compound, space group, theory, result
La3Al4Si2, C2/m, DFT-r2SCAN, stiffness matrix element C11 142 GPa; stiffness matrix element C12 42.5 GPa; stiffness matrix element C13 27.8 GPa; stiffness matrix element C22 170 GPa; stiffness matrix element C23 42.9 GPa; stiffness matrix element C33 158 GPa
orthorhombic Y2CuSn, "Amm2, no. 38", DFT-r2SCAN, stiffness matrix element C11 113 GPa; stiffness matrix element C12 56.1 GPa; stiffness matrix element C13 45.4 GPa; stiffness matrix element C22 103 GPa; stiffness matrix element C23 40.9 GPa; stiffness matrix element C33 134 GPa
tetragonal SrAu2InGa, "I-4m2, no. 119", DFT-r2SCAN, stiffness matrix element C11 85.8 GPa; stiffness matrix element C12 54.0 GPa; stiffness matrix element C13 66.1 GPa; stiffness matrix element C33 99.1 GPa; stiffness matrix element C44 25.6 GPa; stiffness matrix element C66 19.6 GPa
Y2Ir4GeSi3, P-4m2, DFT-r2SCAN, stiffness matrix element C11 272 GPa; stiffness matrix element C12 148 GPa; stiffness matrix element C13 146 GPa; stiffness matrix element C33 286 GPa; stiffness matrix element C44 71.2 GPa; stiffness matrix element C66 74.9 GPa